[PBE0-D3(BJ)//ωB97X-D3(BJ)] formation of the MoO(OH)⁺/OH⁻ ion pair in electron collisions with free MoO(OH)2 molecules (remark: not checked against measurements; a ground state's spin is unsure): thermochemical threshold at 0 K = 10.68 eV
[r²SCAN+rVV10] adsorbed HfCl4 on an isolated S-deficient MoS2 monolayer, one out of every 16 upper-face S atoms being absent, coverage 0.72 per nm², intact: shortest nonbonded Hf···S distance between adsorbate Hf and surface S = 3.67 Å, largest-magnitude change in Hf-Cl bond length on adsorption (signed) = 0.011 Å
[r²SCAN+rVV10 with HSE06 band edges] 2H-WS2, sodium atom occupying a tungsten lattice site (remark: such peaks were too low in GaN): emission maximum assuming radiative hole capture by a center of charge -2 = 0.95 eV
[transition-state theory on r²SCAN+rVV10 (no better than guessing on published processes)] clean (110) surface of molybdenum in comparison with amorphous SiO2 bearing 4.1 OH per square nanometer, initial uptake of bis(cyclopentadienyl)dihydridomolybdenum after the inhibitor acetylacetone (enol) (100 Pa; a full layer wherever it stays), precursor at 10 Pa (remark: this method missed its lab check on sticking probabilities; first steps on ideal surfaces, not a film's selectivity; one patch of a glass that a learned potential made; the slab has a lower form; this approach missed its lab check on selectivity; uptake on Mo(110) may be too high; uptake on SiO2 may be too high): log10 of the ratio of the uptake rate on Mo(110) to that on SiO2 at 350 °C = -23.2
[HSE06-D3(BJ)//r²SCAN+rVV10] amorphous HfO2 with 6.7×10¹⁴ OH/cm², reaction O-H* + MoO2Cl2 → O-MoO2Cl* + HCl at a full inhibitor layer of (dimethylamino)trimethylsilane (bound by SiMe3(NMe2) + H* → SiC3H9* + C2H7N; 2.5 per nm²), 1.19 nm² cell (remark: not checked against measurements; an unconfirmed saddle; one patch of a glass that a learned potential made): apparent activation energy relative to the separated reactants = -0.58 eV, energy barrier with respect to the adsorbed state = 0.85 eV, transition-state energy difference between the inhibited and uninhibited surfaces (inhibited − uninhibited, each at its best site) = 0.57 eV
[binary-encounter-Bethe (BEB) theory on Hartree-Fock orbitals with an ωB97M-V threshold] gaseous GeCl3(OiPr), name: trichloro(isopropoxy)germane (remark: not checked against measurements): Maxwell-averaged electron ionisation rate coefficient ⟨σv⟩ at Te = 2 eV = 2.1e-16 m³/s, Maxwell-averaged electron ionisation rate coefficient ⟨σv⟩ at Te = 3 eV = 2.4e-15 m³/s, Maxwell-averaged electron ionisation rate coefficient ⟨σv⟩ at Te = 5 eV = 2e-14 m³/s, Maxwell-averaged electron ionisation rate coefficient ⟨σv⟩ at Te = 10 eV = 1.2e-13 m³/s
[r²SCAN+rVV10] free-standing (100)-oriented anatase TiO2 film (I41/amd, 8 cation layers thick), 2×1 cell, with 4 HF taken up on each face per 72 Å² cell (remark: not checked against measurements): cation interlayer distance d_1,2, counted from the surface and averaged over the two sides of the slab = 1.945 Å, cation interlayer distance d_2,3, counted from the surface and averaged over the two sides of the slab = 1.847 Å, cation interlayer distance d_3,4, counted from the surface and averaged over the two sides of the slab = 1.926 Å, cation interlayer distance d_4,5, counted from the surface and averaged over the two sides of the slab = 1.855 Å
[HSE06 on r²SCAN geometries] amorphous 3:1:2 indium-gallium-zinc oxide, O atom (bonded to 1 Ga and 3 Zn; 3.35 Å from the defect) at an O vacancy holding two H (charge 0; as two H on metals; the missing O was bonded to 2 In and 1 Ga; nearest metals Ga at 1.8 Å, In at 2.1 Å, In at 2.4 Å, Ga at 3.4 Å and Zn at 3.5 Å) (remark: such values missed their lab check; a learned potential made the glass): C_Q(¹⁷O) = 0.68 MHz
[ωB97X-D3(BJ)] gaseous Mg(iPr)Cl, name: chloro(isopropyl)magnesium: energy of zero-point vibrations = 2.559 eV
[transition-state theory with Eckart tunneling on ωB97M-V//ωB97X-D3(BJ)] the gas-phase ligand exchange Hf(CH3O)4 + AlH3 → HfH(CH3O)3 + AlH2(CH3O) (remark: not checked against measurements; in ωB97M-V at 300 °C it's limited by the products' separation, so only an upper bound; overstated, as the saddle lies below the reactants; the pair may be trapped as a complex): log10(k∞/cm³ molecule⁻¹ s⁻¹) at 100 °C = -10.7, log10(k∞/cm³ molecule⁻¹ s⁻¹) at 200 °C = -10.0, log10(k∞/cm³ molecule⁻¹ s⁻¹) at 300 °C = -9.6, log10(k∞/cm³ molecule⁻¹ s⁻¹) at 400 °C = -9.4
[ωB97M-V//ωB97X-D3(BJ)] gas-phase dissociation WCl5(OEt)⁺ → WCl4(OEt)⁺ + Cl (remark: not checked against measurements; the ion is at best metastable): dissociation energy at 0 K = 0.55 eV
[ωB97M-V/C-PCM//B3LYP-D4] the aqueous reaction H2O + Ti(OH)3(OTiF3) → TiF3(OH) + Ti(OH)4, undissociated molecules at 1 mol/L in pure water, no explicit solvent (remark: checked against only a few measurements): ΔG_rxn at 25 °C = 13.5 kJ/mol
[r²SCAN] Ti on the Sc sublattice at the Σ5 (310)[001] symmetric tilt GB of Cu3Au-type Al3Sc, substituting for Sc 1.9 Å from the boundary plane, one solute atom per 1.06 nm² (remark: not checked against measurements): energy change on moving the solute from a substitutional site in bulk Al3Sc to the segregation site = -0.07 eV
[HSE06 ΔSCF on r²SCAN geometries] beta-Ga2O3, rhodium atom occupying a gallium lattice site, charge 0, on the Ga site with 6 O at 1.94 to 2.07 Å, atom: Ga with 4 O at 1.83 to 1.87 Å, 3.4 Å from the defect (remark: such values missed their lab check, which had only other elements): Ga 2p core-level shift relative to the same site in the perfect crystal = -0.10 eV, Ga 2p binding energy minus its site-averaged value in the defect-free lattice = -0.06 eV
[detailed balance with unit sticking on r²SCAN+rVV10//rev-vdW-DF2] Al(CH3)ClF adsorbed on the Al/Ir-terminated IrAl(110) surface (remark: the same calculation in rev-vdW-DF2 missed its lab check on binding energies): log10 k_des (s⁻¹) at 200 °C = -6.4, log10 k_des (s⁻¹) at 300 °C = -2.2, log10 k_des (s⁻¹) at 400 °C = 0.7
[RPBE on rescaled r²SCAN geometries] Ni2Si (space group Pnma), free-standing 0.7 nm thick (001) film, 12 atomic layers, both faces Ni-terminated and cut 0.64 Å above the next Si layer, 300 K, current along [010] (remark: not checked against measurements): ballistic conductance per unit width = 5.92 G₀/nm, area-specific ballistic conductance G_bal/A = 0.642 ×10¹⁵ S/m², ratio of ballistic conductance per cross-sectional area to that of the bulk = 0.996, σ/σ_bulk (same constant τ) = 0.932